Computed values

When MnCrSTe (P3m1) is calculated with LAK, the net magnetic moment is 0.24 μB per atom.
We ran PET-OMat-S (machine-learned potential) on Al₂PtCo (P4/mmm) and found that its formation energy is -0.77 eV per atom.